Compound & Symmetry & System & Functional & Remark & Result \\
\hline
YNi$_{4}$Si & Cmmm & - & DFT-r2SCAN & - & density 7.319 g/cm³; mean distance to the nearest neighbour 2.428 Å; lattice constant a 5.029 Å; lattice constant b 8.117 Å; lattice constant c 3.910 Å; mean distance from the Si site to its 8 nearest neighbours 2.363 Å \\
YZrSn & P4/nmm & on the lattice of YZrBi & optB88-vdW & - & density of states within about 0.2 eV of the Fermi level 0.817 states/eV per atom \\
InAl3N3As & P3m1 & - & DFT-PBEsol & - & volume 14 Å³/atom \\
Au$_{2}$AgNiIn$_{2}$ & C2 & - & DFT-PBEsol & - & lowest optical phonon at the zone centre (negative if imaginary) 29.29 cm⁻¹ \\
BaCaW$_{2}$O$_{8}$ & I-4m2 & - & DFT-PBEsol & doubtful & hole mass (harmonic mean over directions) 2.200 m_e \\
Sc$_{4}$HfTiIr$_{6}$ & C2/m & - & DFT-r2SCAN & - & volume 16 Å³/atom \\
AgCuF6 & R-3 & +2.4% biaxial strain in the (11-20) plane, other dimensions held & AM05 & doubtful: a missing or small moment may come from starting with too little spin, or none & largest spin moment on one atom 0.000 μB \\
LaCdAsO & P4/nmm & on the lattice of LaZnAsO & r2SCAN+rVV10 & - & theoretical band gap 1.6 eV \\
Cd$_{2}$Si$_{2}$P$_{3}$As & C2 & - & DFT (LDA) & - & energy of formation -0.2 eV/atom \\
PdPtAgAl & I4/mmm & - & SevenNet-0 (machine-learned potential) & - & elastic constant C44 53.56 GPa; Poisson's ratio (Hill average) 0.408; longitudinal speed of sound in a polycrystal 4.175 km/s; transverse speed of sound in a polycrystal 1.648 km/s; elastic Debye temperature 222.8 K \\
BAlNP & Pmc2$_{1}$ & - & DFT-r2SCAN & - & density of states within about 0.2 eV of the Fermi level 0.183 states/eV per atom \\
MgZrPdAg & F-43m & - & DFT-PBEsol & - & density of states within about 0.2 eV of the Fermi level 0.773 states/eV per atom; mean Fermi velocity 4.015 10⁵ m/s; shear modulus (Hill average) 34.23 GPa; Young's modulus (Hill average) 93.67 GPa; elastic constant C11 147.9 GPa; elastic constant C12 103.8 GPa \\
Hf$_{2}$NbCN$_{2}$ & I4/mmm & - & DFT-HSE06 & doubtful: it includes the strain energy of another functional's geometry & energy of formation -1.4 eV/atom \\
Cu2GaBS4 & I-4 & +1.5% uniaxial strain along [100] & PET-OMAD-S+D3(BJ) (machine-learned potential) & - & lowest optical phonon at the zone centre (negative if imaginary) 80.57 cm⁻¹ \\
Al$_{3}$P$_{2}$As & C222 & - & DFT-PBEsol & - & volume 21 Å³/atom \\
InGa$_{2}$AlSb$_{4}$ & Amm2 & under biaxial strain of -3% in the (100) plane, other dimensions fixed & DFT-PBEsol & without LO-TO splitting & top optical phonon 333 cm-1 \\
Cu$_{2}$CdSnSeTe$_{3}$ & Cm & uniaxial strain ε = +1.5% along [010] & DFT-r2SCAN & - & longest distance from Se to its first shell of neighbours 2.690 Å; mean transverse strain -0.459 % \\
ScAlN$_{2}$ & P4/mmm & P = 1.5 GPa & vdW-DF3-opt1 & - & theoretical smallest direct gap 0.659 eV \\
PbCdSe$_{2}$ & Pmc2$_{1}$ & - & DFT-PBEsol & - & static permittivity 13 \\
CsRbLi2Br3Cl & Amm2 & - & PET-OMat-S (machine-learned potential) & - & highest zone-centre vibration of the computed cell 329.6 cm⁻¹; energy of mixing from CsRbLi2Br4 and CsRbLi2Cl4 in the Amm2 structure 8.564 meV/atom \\
PtAg$_{3}$ & Pm-3m & uniaxial strain ε = +1% along [001] & DFT-HSE06 & without LO-TO splitting & top optical phonon 173 cm-1 \\
aluminum vanadate & F-43m & - & DFT-PBEsol & without LO-TO splitting & top optical phonon 1037 cm-1 \\
W$_{2}$Se$_{2}$STe & Cm & - & AM05 & doubtful: it includes the strain energy of another functional's geometry & energy of mixing from W2S3Te and W2Se3Te in the Imm2 structure 7.870 meV/atom \\
RbKCaH$_{4}$ & I4mm & - & DFT-r2SCAN & doubtful & hole mass (harmonic mean over directions) 2.136 m_e \\